Computed values

Compound, Space group, Functional, Result
InGa3, I4/mmm, PET-OMat-S (machine-learned potential), shear modulus (Hill average) 5.61 GPa; Young's modulus (Hill average) 16.15 GPa; elastic constant C11 64.14 GPa; elastic constant C12 56.89 GPa; elastic constant C13 25.31 GPa; elastic constant C33 60.80 GPa
AlCs2H3F2, "Amm2, No. 38", DFT-LDA, shear modulus (Hill average) 18.54 GPa; Young's modulus (Hill average) 45.78 GPa; Poisson's ratio (Hill average) 0.235; longitudinal speed of sound in a polycrystal 3.751 km/s; transverse speed of sound in a polycrystal 2.209 km/s; elastic Debye temperature 276.9 K
NiCoRu2, "R-3m, No. 166", MACE-MPA-0 (machine-learned potential), shear modulus (Hill average) 128.3 GPa; Young's modulus (Hill average) 327.5 GPa; elastic constant C11 454.8 GPa; elastic constant C12 185.5 GPa; elastic constant C13 128.3 GPa; elastic constant C33 408.5 GPa
SrCaPd2O6, Amm2, DFT (PBEsol), shear modulus (Hill average) 72.07 GPa; Young's modulus (Hill average) 186.6 GPa; highest zone-centre vibration of the computed cell 625.5 cm⁻¹; energy of mixing from CaPdO3 and SrPdO3 in the Cmcm structure 6.481 meV/atom; Poisson's ratio (Hill average) 0.294; longitudinal speed of sound in a polycrystal 6.304 km/s